{"formula": "substitutional Cu at the Ti site of the Σ5 (310)[001] CSL symmetric tilt boundary in rock-salt TiN", "case": "1 solute atom per 0.57 nm²", "xc": "r2SCAN", "remark": "not checked against measurements", "energy of the solute at its most stable segregation site minus that on a substitutional site in bulk TiN [eV]": -0.92}